Simulation summary

Formula  Space group  Case  Functional  Result
Zr₃Ir₂RhAl₃  P-62m, no. 189  -  PBEsol+DMFT  largest lasting moment of a d shell in the paramagnet 0.035 μB; largest instantaneous moment of a d shell 1.121 μB; mass enhancement of the quasiparticles 1.011
Ti₂PdNi₃Al₂  P3m1, no. 156  -2% uniaxial deformation along [1-100]  PBEsol+DMFT  largest lasting moment of a d shell in the paramagnet 0.137 μB; largest instantaneous moment of a d shell 1.621 μB; mass enhancement of the quasiparticles 1.178
Nb₃Mn₈Zn  P3m1, no. 156  -  PBEsol+DMFT  largest lasting moment of a d shell in the paramagnet 0.677 μB; largest instantaneous moment of a d shell 2.123 μB; mass enhancement of the quasiparticles 1.526
VSn₄  I-42m, no. 121  -1% uniaxial deformation along [100]  PBEsol+DMFT  largest lasting moment of a d shell in the paramagnet 0.883 μB; largest instantaneous moment of a d shell 2.123 μB; mass enhancement of the quasiparticles 1.629
Co₄AgAl₅  P4/mmm, no. 123  -  PBEsol+DMFT  largest lasting moment of a d shell in the paramagnet 0.224 μB; largest instantaneous moment of a d shell 1.320 μB; mass enhancement of the quasiparticles 1.382
Ba₂SrRuO₆  R-3, no. 148  -  PBEsol+DMFT  largest lasting moment of a d shell in the paramagnet 1.438 μB; largest instantaneous moment of a d shell 2.100 μB; mass enhancement of the quasiparticles 2.168
Co₄Rh  I4/m, no. 87  pressure: 16 GPa  PBEsol+DMFT  largest lasting moment of a d shell in the paramagnet 0.529 μB; largest instantaneous moment of a d shell 1.567 μB; mass enhancement of the quasiparticles 1.824
Ta₄FeIr₃  I4/mmm, no. 139  -  PBEsol+DMFT  largest lasting moment of a d shell in the paramagnet 0.430 μB; largest instantaneous moment of a d shell 1.816 μB; mass enhancement of the quasiparticles 1.143
TiWMn  I4mm, no. 107  biaxially strained by -1% in the (110) plane  PBEsol+DMFT  largest lasting moment of a d shell in the paramagnet 0.011 μB; largest instantaneous moment of a d shell 1.844 μB; mass enhancement of the quasiparticles 1.155
VPd₄Au₃  Fmmm, no. 69  biaxially strained by -2% in the (001) plane  PBEsol+DMFT  largest lasting moment of a d shell in the paramagnet 2.135 μB; largest instantaneous moment of a d shell 2.648 μB
Cs₂KCrF₆  Fm-3m, no. 225  -  PBEsol+DMFT  largest lasting moment of a d shell in the paramagnet 2.928 μB; largest instantaneous moment of a d shell 3.010 μB
Mg₄CrSTe₄  I-4, no. 82  -  PBEsol+DMFT  largest lasting moment of a d shell in the paramagnet 4.102 μB; largest instantaneous moment of a d shell 4.182 μB